First-principles data

formula	space group	functional	hole Fröhlich coupling constant	Fröhlich coupling constant αe
GeS2	#122	DFT (r2SCAN)	1.1	1.4
ZnSnSbP	Cc	DFT (r2SCAN)	0.098	0.044
2H-MoTe2	#194	DFT (r2SCAN)	0.10	0.064
Be2SnSiP4	#82	DFT (r2SCAN)	0.17	0.17
BaCuScS3 (barium copper scandium sulfide)	#63	DFT (r2SCAN)	1.6	1.5
MgHgSi2P4	#82	DFT (r2SCAN)	0.35	0.27
Zn2SeS	P3m1	DFT (r2SCAN)	0.97	0.46
BaSiO3	R-3m	DFT (r2SCAN)	4.5	2.1